Crystal  Symmetry  System  Method  Result  experiment
SnSiS2Te2  Pm  sheet, 2 layers  PBE+D3(BJ)  cleavage energy Ecl 0.4 J/m^2  -
Y4CdAs4S  R3m, no. 160  (11-20) face, 6.8 Å thin film  GGA-PBE  electron affinity 3.4 eV  -
Sc2InAlN4  C2/m  -  PET-MAD-S 1.6 (machine-learned potential)  E_f -1.4 eV/atom  -
YMn6Sn2Si2Ge2  P6/mmm  -  r²SCAN  density of states within about 0.4 eV of the Fermi energy 0.462 states/eV per atom; spin polarization ratio near the Fermi energy -18.23 %; maximum spin magnetic moment on a single atom 2.525 μB  -
cubic Laves phase YRh2  -  lanthanum-for-yttrium substitution, 12.5% La-doped  GGA-PBE  density of states within about 0.4 eV of the Fermi energy 0.745 states/eV per atom  -
zinc blende GaN  F-43m, no. 216  (110) face, 9.6 Å thin film  HSE06@PBE  calculated smallest direct gap 2.628 eV  bulk GaN (zincblende, F-43m): band gap 3.3 eV (0 K, direct)
IrPt4 intermetallic  I4/m, no. 87  gallium-for-platinum substitution, 4.17% Ga-doped  GGA-PBE  density of states within about 0.4 eV of the Fermi energy 1.347 states/eV per atom  -
Nb  Im-3m  neutral H interstitial, 32-atom cell  r²SCAN+SOC  density of states within about 0.4 eV of the Fermi energy 1.264 states/eV per atom  -